* ZrRh₈Sb₂ (Immm): PET-OMAD-S (machine-learned potential) V/N 15.8 Å³/atom